First-principles data

HSE03+SOC predicts that B1 TaC (-0.8% biaxial strain in the (110) plane) has a density of states within about 0.2 eV of the Fermi energy of 0.259 states/eV per atom, a mean magnitude of the group velocity on the Fermi surface of 11.46 10⁵ m/s, an energy difference ΔE with respect to the unstrained lattice of 3.142 meV atom⁻¹ and an average in-plane stress (tensile positive) of -5.878 GPa.
PBEsol gives Zr₄InB₂Se [P6̄m2] a density of states within about 0.2 eV of the Fermi energy of 0.501 states/eV per atom, an isotropic shear modulus μ (Hill approximation) of 73.89 GPa, a polycrystalline Young's modulus (Hill) of 183.5 GPa, an elastic stiffness constant C11 of 219.2 GPa, an elastic stiffness constant C12 of 74.15 GPa and an elastic stiffness constant C13 of 66.55 GPa.
HSE06 predicts that WGeSi [Fdd2] has a density of states within about 0.2 eV of the Fermi energy of 0.240 states/eV per atom.
r²SCAN+SOC predicts that TiCo₂Ga [Fm3̄m] has a density of states within about 0.2 eV of the Fermi energy of 0.336 states/eV per atom, a maximum site-projected spin moment of 0.803 μB and a max. abs. orbital moment on a single atom of 0.017 μB.
PBEsol predicts that PtPd₂Au [P4/mmm] has a density of states within about 0.2 eV of the Fermi energy of 1.246 states/eV per atom, a mean magnitude of the group velocity on the Fermi surface of 3.307 10⁵ m/s, an isotropic shear modulus μ (Hill approximation) of 54.37 GPa, a polycrystalline Young's modulus (Hill) of 150.5 GPa, an elastic stiffness constant C11 of 264.9 GPa and an elastic stiffness constant C12 of 179.7 GPa.
SCAN gives NiAuPb₂ [P3̄m1] (-1.2% biaxial strain in the (10-10) plane) a density of states within about 0.2 eV of the Fermi energy of 0.501 states/eV per atom and a mean magnitude of the group velocity on the Fermi surface of 7.627 10⁵ m/s.
WC gives TaPt [P4/nmm] (-3% biaxial strain in the (100) plane) a density of states within about 0.2 eV of the Fermi energy of 0.513 states/eV per atom and a mean magnitude of the group velocity on the Fermi surface of 5.209 10⁵ m/s.
HSE06 predicts that Zr₅Zn [P6̄2m] has a density of states within about 0.2 eV of the Fermi energy of 0.539 states/eV per atom, an isotropic shear modulus μ (Hill approximation) of 51.17 GPa, a polycrystalline Young's modulus (Hill) of 130.0 GPa, an elastic stiffness constant C11 of 159.9 GPa, an elastic stiffness constant C12 of 48.98 GPa and an elastic stiffness constant C13 of 65.50 GPa.
r2SCAN predicts that TaNi₂Cu [P4/mmm] has a density of states within about 0.2 eV of the Fermi energy of 0.964 states/eV per atom, a mean magnitude of the group velocity on the Fermi surface of 2.512 10⁵ m/s, an orientationally averaged unscreened plasma frequency of 4.418 eV, a free-carrier plasma energy in the ab plane of 4.470 eV, a bare c-axis plasma frequency ωp,c of 4.311 eV and a ρ0λ averaged over transport directions of 9.038 10⁻¹⁶ Ω m².
PBEsol gives AlB2-type HfB₂ [P6/mmm] a density of states within about 0.2 eV of the Fermi energy of 0.094 states/eV per atom.
PBEsol+SOC gives SrIn₂H₂ [P3̄m1] a density of states within about 0.2 eV of the Fermi energy of 0.056 states/eV per atom.
r2SCAN predicts that TiNb₃C₂N₂ [P4/mmm] has a density of states within about 0.2 eV of the Fermi energy of 0.371 states/eV per atom.